{"compound": "In2SnPb", "space_group": "F222", "method": "MACE-MPA-0 (machine-learned potential)", "ΔE_mix vs. I41/amd InSn and I41/amd InPb [meV per atom]": 2.411}